Computed values

a-Al$_{2}$O$_{3}$ (7.2 F/nm²), C atom (in C2H6Ga; bonded to 3 H and Ga; one of 2 alike) of reacted GaMe3 (split into C2H6Ga (on F) and CH3 (on Al)), 0.90 nm⁻² coverage; PBEsol ΔSCF on r2SCAN+rVV10 geometries (remark: its lab check passed, but had no case like this; one small patch, and a learned potential made the glass; the surface is metastable, as it has a lower form; other products may be lower); C 1s XPS peak position on a binding-energy scale zeroed at the adsorbate-free surface's vacuum level and calibrated with one measured line 290.94 eV
inward hopping of O atoms at the stepped (211) facet of Ir, 7 O adatoms per cell (9.6 per nm²), the least tightly bound one going from its lowest-energy adsorbed state to its lowest-energy absorbed state up to 2.15 Å deep, the rest staying on the surface; r2SCAN+rVV10 + harmonic transition-state theory on rescaled rev-vdW-DF2 geometries and vibrations (remark: not checked against measurements; rough, as the saddle is mainly a motion of other atoms; the saddle leads to a state with another adatom moved); log₁₀ rate constant (s⁻¹) at 200 °C -7.1; log₁₀ rate constant (s⁻¹) at 300 °C -3.6; log₁₀ rate constant (s⁻¹) at 400 °C -1.2
B4 ZnO, Mn-for-Zn substitution (Mn$_\text{Zn}$), spin magnetic moments of 4 and 5 μB in charge states +1 and 0, respectively; HSE06 (remark: the carrier changes its orbital on the way; such barriers missed their lab check, and real ones can be far lower); Marcus barrier for electron capture in charge state +1 0.02 eV; activation barrier for capture of a hole at charge 0, Marcus model 0.00 eV
gas-phase ion-pair formation e⁻ + MoCp2Br2 → MoCpBr2⁺ + Cp⁻ + e⁻; r2SCAN-D4//ωB97X-D3(BJ) (remark: not checked against measurements); thermodynamic energy threshold E$_{thr}$ at 0 K 7.76 eV
gaseous IrH2Cl⁻, doublet, anion of: chlorodihydridoiridium; ωB97X-D3(BJ); center–ligand internuclear distance R(Ir–H) 1.569 Å; distance between Ir and Cl 2.374 Å; θ(Cl–Ir–H) 147 °; bond angle ∠(H–Ir–H) 66 °
the reaction Rh(CH3NC(CH3)NCH2)* → Rh* + CH3NC(CH3)NCH2* on Rh(111); r2SCAN+rVV10//rev-vdW-DF2 (remark: this method puts whole depositions too far uphill; the slab's lower magnetic state isn't used); ΔE of reaction with adsorbates at infinite separation 0.07 eV
bare Cu(111) versus α-cristobalite SiO2(101) with 4.9 Si-H per nm², initial uptake of HfCl4 with no inhibitor, precursor at 10 Pa; transition-state theory on rev-vdW-DF2//r2SCAN+rVV10 (no better than guessing on published processes) (remark: this method missed its lab check on sticking probabilities; first steps on ideal surfaces, not a film's selectivity; the limits are for a further step that takes 1 s or no time; this approach missed its lab check on selectivity); lower limit of log10 of the uptake rate on Cu(111) over that on H-terminated cristobalite (150 °C) 6.2; lower limit of log10 of the uptake rate on Cu(111) over that on H-terminated cristobalite (250 °C) 2.8; lower limit of log10 of the uptake rate on Cu(111) over that on H-terminated cristobalite (350 °C) 0.5; upper limit of log10 of the uptake rate on Cu(111) over that on H-terminated cristobalite (150 °C) 27.5; upper limit of log10 of the uptake rate on Cu(111) over that on H-terminated cristobalite (250 °C) 25.6; upper limit of log10 of the uptake rate on Cu(111) over that on H-terminated cristobalite (350 °C) 24.2
the gas-phase dissociative ionization e⁻ + GeMe2I2 → GeMe2I⁺ + I + 2 e⁻; B2GP-PLYP-D3(BJ)//ωB97X-D3(BJ) (remark: not checked against measurements); thermodynamic energy threshold E$_{thr}$ at 0 K 9.67 eV
gas-phase reaction ZnF2 → ZnF + F; a collision-limit estimate on PBE0-D3(BJ) (remark: not checked against measurements); log10 of an upper bound on the high-pressure rate constant in s⁻¹ at 200 °C -36.0; log10 of an upper bound on the high-pressure rate constant in s⁻¹ at 300 °C -26.7; log10 of an upper bound on the high-pressure rate constant in s⁻¹ at 400 °C -20.2
1,3-dimethylimidazol-2-ylidene adsorbed on 4H-SiC(0001), with one OH on each top Si atom, coverage 1.02 per nm², reacted: C5H9N2 (with H from the surface, unbound); HSE06-D3//r2SCAN+rVV10 (remark: not checked against measurements; an idealized termination; other products may be lower); adsorption energy with surface reaction, referenced to the gas-phase molecule (exothermic negative) -0.93 eV
aqueous species Pt(OH)$_{2}$(H$_{2}$O)$_{4}$²⁺, oct., spin mult. 1; B3LYP-D4/C-PCM with 12 explicit outer waters; average Pt–O(hydroxide) bond length 1.982 Å; mean Pt–O(water) bond distance 2.048 Å; average number of HBs donated to the outer solvating waters 10; mean number of HOH···solute hydrogen bonds from the outer waters 4.3
atomic O adsorbed on α-cristobalite SiO2(101) with 4.9 single silanols per nm², adsorbate density 0.61 nm^-2; r2SCAN+rVV10 (remark: at best metastable, as a reacted form is lower in r2SCAN+rVV10; a bond of the surface opens); shortest interfacial O-Si bond, adsorbate O to substrate Si 1.66 Å; minimum O_ads–O_surf bond length 1.49 Å
h-BN-like GaN with 16.7% La substitution on the cation sublattice, layers constrained to be planar, in-plane cell vectors of the wurtzite phase's (0001) plane scaled by +2% biaxial strain, one special quasi-random Ga$_{40}$La$_{8}$N$_{48}$ cell; r2SCAN+rVV10; crystal volume per cation-sublattice site 25.75 Å³; unit-cell c/a ratio 1.541; average in-plane normal stress, (σ$_{1}$ + σ$_{2}$)/2, tension positive -3.8 GPa
gas-phase dissociation FeCpCl(CO)2⁺ → FeCpCl(CO)⁺ + CO; ωB97M-V//ωB97X-D3(BJ) (remark: not checked against measurements); fragmentation energy at 0 K 0.79 eV
reaction GeH(OH)$_{2}$(g) → GeH(OH)(g) + OH(g); PBE0-D3(BJ)//ωB97X-D3(BJ) (remark: not checked against measurements); ΔE$_{diss}$(0 K) 2.76 eV
HfZrO$_{4}$ (Pc), migration of the H interstitial, an ordered alloy, path: the lowest for long-range travel within one plane, charge +1; PBEsol (remark: a rival form or path lies close; not checked against measurements); migration volume (positive if pressure raises the barrier) 0.6 Å³; rate of change of the diffusion barrier with equibiaxial tensile strain in the (001) plane -43 meV/%; dE_m/dε (uniaxial stress ∥ [100], tensile ε > 0) -21 meV/%